## wet-chemical oxidation of the Si-H bond in a Si(SiH3)3-H cluster representing silicon by aqueous HO2⁻, multi-step oxidation in 1 M etchant, no added explicit water molecules
ωB97M-V/SMD//B3LYP-D4 results
remark: this method missed its lab check; probably too high, as this functional overestimates saddles with a long O-O bond; with so few waters the separated reactants lie too high, so the etchant seems too reactive
electronic energy of the second transition state relative to the separated reactants (H-O forms, Si-H breaks and O-O breaks): 33.5 kJ/mol